With r2SCAN+rVV10, we obtain for the (1 1 0) facet of tetragonal BeZnS₂ (I4̄2d, #122) a surface energy per unit area of 0.76 J m-2.

Calculations on the (1 0 3) facet of tetragonal Ga₂Ge₂As (I4₁/amd, #141) with r2SCAN meta-GGA yield a surface energy per unit area of 0.78 J m-2.

Calculations on the (0001) facet of rhombohedral CdGe₈S (R3m, #160) with r2SCAN meta-GGA (remark: may be polar) yield a surface energy per unit area of 0.80 J m-2.

Calculations on the (1 0 0) facet of orthorhombic Ti₃Bi₆O₁₄Te (Pnc2, #30) with r2SCAN meta-GGA yield a surface energy per unit area of 0.42 J m-2.